First-principles data

- baddeleyite-type HfO2, V(O)–W(Hf), charge -2, spin 1, on the O site with 3 Hf at a mean 2.08 Å, about C1 symmetry, nucleus: O with 3 Hf at 2.05 to 2.12 Å, 3.31 Å from the atom with the most spin: HSE (remark: the ground state is unsure) principal ¹⁷O hyperfine value (smallest in size) -2.63 MHz, principal ¹⁷O hyperfine value (middle in size) -2.76 MHz, principal ¹⁷O hyperfine value (largest in size) -7.09 MHz, core-polarization part of the isotropic ¹⁷O hyperfine coupling 1.02 MHz
- sapphire (Al2O3), V(Al)–Hf(Al), charge -3, spin 1/2, about C1 symmetry, nucleus: O with 3 Al at 1.84 to 1.91 Å and 1 Hf at 2.11 Å, 2.11 Å from the atom with the most spin: HSE principal ¹⁷O hyperfine value (smallest in size) 7.42 MHz, principal ¹⁷O hyperfine value (middle in size) 8.56 MHz, principal ¹⁷O hyperfine value (largest in size) -9.09 MHz, core-polarization part of the isotropic ¹⁷O hyperfine coupling 2.88 MHz
- C-type Y2O3, Zr(Y)–Zr(Y), charge -1, spin 1/2, on the Y site with 6 O at a mean 2.28 Å and the Y site with 6 O at a mean 2.28 Å, about C1 symmetry, nucleus: O with 1 Zr at 2.16 Å and 3 Y at 2.25 to 2.32 Å, 2.16 Å from the atom with the most spin: HSE principal ¹⁷O hyperfine value (smallest in size) -2.90 MHz, principal ¹⁷O hyperfine value (middle in size) -2.97 MHz, principal ¹⁷O hyperfine value (largest in size) -13.9 MHz, core-polarization part of the isotropic ¹⁷O hyperfine coupling 1.85 MHz
- ordered Hf0.5Zr0.5O2 (Pc, #7), W(Hf)–La(Zr), polar orthorhombic phase, Hf and Zr in alternate (001) planes, charge 0, spin 1/2, about C1 symmetry, nucleus: O with 1 W at 1.94 Å, 1 Zr at 2.24 Å and 1 Hf at 2.25 Å, 1.94 Å from the atom with the most spin: HSE principal ¹⁷O hyperfine value (smallest in size) 8.77 MHz, principal ¹⁷O hyperfine value (middle in size) 9.89 MHz, principal ¹⁷O hyperfine value (largest in size) -18.2 MHz, core-polarization part of the isotropic ¹⁷O hyperfine coupling 4.90 MHz
- monoclinic ZrO2 (P21/c), La on Zr's site next to Ti on Zr's site, charge 0, spin 1/2, about C1 symmetry, nucleus: O with 3 Zr at 2.06 to 2.14 Å, 2.68 Å from the atom with the most spin: HSE (remark: a lower, rearranged state exists) principal ¹⁷O hyperfine value (smallest in size) -1.11 MHz, principal ¹⁷O hyperfine value (middle in size) -1.29 MHz, principal ¹⁷O hyperfine value (largest in size) -15.0 MHz, core-polarization part of the isotropic ¹⁷O hyperfine coupling 3.67 MHz
- MgO (Fm-3m, #225), Mn(Mg) center, charge +1, spin 2, about D4h symmetry, nucleus: O with 5 Mg at 2.08 to 2.10 Å and 1 Mn at 2.16 Å, 2.16 Å from the atom with the most spin, mean of 2 alike: HSE principal ¹⁷O hyperfine value (smallest in size) -10.9 MHz, principal ¹⁷O hyperfine value (middle in size) -10.9 MHz, principal ¹⁷O hyperfine value (largest in size) -18.5 MHz, core-polarization part of the isotropic ¹⁷O hyperfine coupling 2.46 MHz
- monoclinic Ga2O3, Se(O) center, charge +3, spin 1/2, on the O site with 3 Ga at a mean 1.91 Å, about C1 symmetry, nucleus: O with 3 Ga at 1.87 to 2.00 Å, 2.57 Å from the atom with the most spin: HSE (remark: this charge is never the stable one) principal ¹⁷O hyperfine value (smallest in size) -23.5 MHz, principal ¹⁷O hyperfine value (middle in size) -24.0 MHz, principal ¹⁷O hyperfine value (largest in size) -96.0 MHz, core-polarization part of the isotropic ¹⁷O hyperfine coupling 20.2 MHz
- quartz (SiO2) (P3221, #154), Na(i)–Al(Si), charge +1, spin 1/2, about C1 symmetry, nucleus: O with 1 Si at 1.61 Å and 1 Al at 1.72 Å, 2.52 Å from the atom with the most spin: HSE (remark: HSE06, which gave the structure, may spread the hole too far) principal ¹⁷O hyperfine value (smallest in size) 22.0 MHz, principal ¹⁷O hyperfine value (middle in size) 22.8 MHz, principal ¹⁷O hyperfine value (largest in size) -107 MHz, core-polarization part of the isotropic ¹⁷O hyperfine coupling 36.0 MHz